According to PBE, Mg2PBr [P3m1, #156] has a min. optical phonon freq. at Γ (imag. as negative) of 66.50 cm⁻¹.